Computed values

Within LAK on r2SCAN geometries, an O atom (bonded to 1 Ga and 2 Zn; 2.77 Å from the defect) at interstitial H (charge -1; as a hydroxyl; nearest metals Ga at 2.2 Å, In at 2.5 Å, Zn at 2.6 Å, Ga at 2.7 Å and Ga at 2.8 Å) in melt-quenched amorphous InGaZnO₄ (quench rate 3 K/ps) (remark: such values missed their lab check; a learned potential made the glass; it may ionize in a larger cell; metals trap two of the electrons, and in HSE06 such forms are almost never as stable as charge +1; includes a lasting rearrangement of the glass) is found to have an oxygen-17 quadrupolar coupling C_Q of 4.21 MHz.